Computed values

We ran r2SCAN on Ca1 Cu1 Mg5 Zn1 [C2] and found that its density of states within about 0.4 eV of the Fermi energy is 0.436 states/eV per atom.
When hafnium titanate [P4/nmm] (on the lattice of HfZrO4) is calculated with HLE17 (remark: doubtful), the hole effective mass mh* harmonically averaged over directions is 0.652 m_e.
When triiron aluminide [Fm3̄m] (+1.5% uniaxial strain along [110]) is calculated with HSE06, the theoretical band-gap energy is 0.00 eV. Experiment gives unstrained Fe3Al (Fm-3m) a band gap of 0 eV (metallic, no gap).
When Al1 Au1 Mn1 Ni1 [Pmmm] is calculated with r2SCAN (remark: not the ground state; doubtful: it relaxed to a cell whose proportions differ from the given one's by over 8%), the heat of formation is -0.34 eV/atom.